Compound & Space group & System & Theory & Remark & Result \\
\hline
monoclinic lutetium vanadate (LuVO$_{4}$) & C2/c, no. 15 & substitutional Te on the vanadium site (Te$_{V}$), substituted fraction x = 1/4 & r2SCAN+D3(BJ)-ATM & - & net spin moment of the cell 1 μB; largest spin moment on one atom 0.207 μB \\
Ni$_{2}$Sn$_{3}$ & - & (0001) film, approx. thickness 11 Å, Pd instead of the outermost Ni & DFT (r2SCAN) & - & work function 4.0 eV \\
monoclinic ordered MoVS$_{1.5}$Se$_{2.5}$ & Pm, no. 6 & substitutional Bi on the vanadium site (Bi$_{V}$) (site 2 of 2), substituted fraction x = 1/4 & DFT-PBEsol & doubtful & net spin moment of the cell 0.716 μB \\
trigonal YScSb$_{2}$ & P$\bar{3}$m1, no. 164 & neutral Sc vacancy (V$_{Sc}$), 36-atom supercell, referenced to the pure elements & DFT (LDA) & doubtful: it includes the strain energy of another functional's geometry & formation energy 4.3 eV \\
rhombohedral CoPt$_{4}$ & R$\bar{3}$m, no. 166 & - & DFT (r2SCAN) & - & transverse speed of sound in a polycrystal 1.998 km/s; elastic Debye temperature 274.1 K \\
β′-molybdic anhydride & - & substitutional Co on the Mo site (Co$_{Mo}$) (site 1 of 2), substituted fraction x = 1/8 & r2SCAN+rVV10 & - & net spin moment of the cell 3 μB; largest spin moment on one atom 1.307 μB \\
MoSi & P4/nmm & neutral Si-on-Mo antisite, 32-atom cell & DFT (r2SCAN) & - & mean outward shift of the defect site's first shell of neighbours 0.017 Å; largest shift of a host atom 0.064 Å \\
rhombohedral ordered Si$_{0.5}$Ge$_{0.5}$ & R3, no. 146 & neutral Ge vacancy (V$_{Ge}$) (site 1 of 4), Si-rich case, periodic cell with 48 atoms & DFT-PBEsol & - & formation energy 3.3 eV \\
SbSeO & - & sheet & DFT (LDA) & - & electron affinity 3.9 eV \\
monoclinic ordered SnS$_{1.6}$Se$_{0.4}$ & C2/m, no. 12 & sheet, 1 monolayer & DFT (LDA) & - & hole mass (harmonic mean over directions) 0.391 m_e \\
Ir5RhSn8 & P1 & - & DFT (r2SCAN) & - & density of states within about 0.4 eV of the Fermi level 0.490 states/eV per atom; energy of mixing from Rh3Sn4 and Ir3Sn4 in the C2/m structure -1.693 meV/atom \\
monoclinic Ga$_{4}$Al$_{3}$N$_{5}$P$_{2}$ & Cm, no. 8 & substitutional Ge on the Ga site (Ge$_{Ga}$) (site 3 of 4), substituted fraction x = 1/8 & hybrid DFT (HSE06) & - & calculated gap between filled and empty levels 0.000 eV \\
hexagonal Ti$_{4}$BiN$_{2}$S & P$\bar{6}$m2, no. 187 & - & r2SCAN+SOC & - & density of states within about 0.2 eV of the Fermi level 0.501 states/eV per atom \\
orthorhombic Tl$_{2}$HgSe$_{2}$ & Pbam, no. 55 & - & mBJ & - & hole mass (harmonic mean over directions) 1.620 m_e \\
monoclinic YHSe$_{2}$ & P2$_{1}$/m, no. 11 & - & rVV10 & - & lowest optical phonon at the zone centre (negative if imaginary) 37.20 cm⁻¹ \\
orthorhombic ordered Al$_{0.5}$In$_{0.5}$P$_{0.25}$As$_{0.25}$Sb$_{0.5}$ & Amm2, no. 38 & - & DFT (LDA) & doubtful: it includes the strain energy of another functional's geometry & energy of mixing from Al4PAsSb2 and In4PAsSb2 in the Amm2 structure 6.421 meV/atom \\